Calculated properties

According to HSE06+D3, CSe₂ (Cmce, orthorhombic) (under 3 GPa) has a density of 3.914 g/cm³, a mean distance to the nearest neighbour of 1.686 Å and a shortest distance from C to another atom of 1.686 Å.
At the DFT-r2SCAN level, AlB₃NP₃ (Pm, monoclinic) shows a density of 2.895 g/cm³, a mean distance to the nearest neighbour of 1.845 Å, a lattice constant a of 5.371 Å, a lattice constant b of 3.172 Å, a lattice constant c of 5.599 Å and a β of the conventional cell of 90.56 °.
According to DFT-r2SCAN, IrPd₂NiSi₄ (Pm, monoclinic) has a density of 8.545 g/cm³, a mean distance to the nearest neighbour of 2.373 Å, a lattice constant a of 5.447 Å, a lattice constant b of 3.411 Å, a lattice constant c of 6.025 Å and a β of the conventional cell of 90.00 °.
At the DFT-PBEsol level, CrCoNi₆ (I4/mmm, tetragonal) shows a density of 9.133 g/cm³, a mean distance to the nearest neighbour of 2.447 Å, a lattice constant a of 4.920 Å, a lattice constant c of 13.91 Å and a mean distance from the Co site to its 12 nearest neighbours of 2.457 Å.
According to DFT-HSE06, Cs₃SbO₄ (Imm2, orthorhombic) has a density of 4.451 g/cm³, a mean distance to the nearest neighbour of 2.232 Å, a lattice constant a of 6.722 Å, a lattice constant b of 9.207 Å, a lattice constant c of 7.047 Å and a mean distance from the Sb site to its 4 nearest neighbours of 1.886 Å.
According to DFT-r2SCAN, Ta3SnGe5 (C2) has a density of 11.24 g/cm³, a mean distance to the nearest neighbour of 2.671 Å, a lattice constant a of 5.042 Å, a lattice constant b of 8.765 Å, a lattice constant c of 6.853 Å and a β of the conventional cell of 90.41 °.
According to rVV10, C₆N₆Te₃ (P2₁/m, monoclinic) has a density of 3.614 g/cm³, a mean distance to the nearest neighbour of 1.448 Å, a lattice constant a of 7.535 Å, a lattice constant b of 6.303 Å, a lattice constant c of 10.75 Å and a β of the conventional cell of 104.1 °.
At the HSE06+D3 level, ZrICl (P1) (P1 order) shows a density of 4.934 g/cm³, a mean distance to the nearest neighbour of 2.719 Å, a lattice constant a of 7.024 Å, a lattice constant b of 7.411 Å and a lattice constant c of 7.698 Å.